First-principles data

a fit to the RPA's screening (on r2SCAN's bands) gives K2O (space group #12) a screening wavenumber of 1.04 Å⁻¹.
a fit to the RPA's screening (on r2SCAN's bands) gives AlPO4 (space group P21) a screening wavenumber of 1.35 Å⁻¹.
a fit to the RPA's screening (on r2SCAN's bands) gives Na2CdZrO4 (space group #13) a screening wavenumber of 1.37 Å⁻¹.
a fit to the RPA's screening (on r2SCAN's bands) gives LiScO2 (space group #141) a screening wavenumber of 1.43 Å⁻¹.
a fit to the RPA's screening (on r2SCAN's bands) gives cubic perovskite NaSbO3 a screening wavenumber of 1.37 Å⁻¹.
a fit to the RPA's screening (on r2SCAN's bands) predicts that Au2AlP3S12 (space group #111) has a screening wavenumber of 1.19 Å⁻¹.
a fit to the RPA's screening (on r2SCAN's bands) gives β-Ca2SiO4 a screening wavenumber of 1.45 Å⁻¹.
a fit to the RPA's screening (on r2SCAN's bands) gives Cs2ZnGe4S10 (space group #82) a screening wavenumber of 1.15 Å⁻¹.